Computed values

Crystal  Space group  System  Theory  Result
Sr4Zn3Si  Pmm2  gallium atom occupying a zinc lattice site (site 1 of 3), substitution level 1/12  r2SCAN meta-GGA  N(E) within ~0.4 eV of E_F 0.687 states/eV per atom
Zr2NiSi2  C2/m  (010) surface plane, slab thickness = 7.7 Å  EV93  N(E) within ~0.2 eV of E_F 0.737 states/eV per atom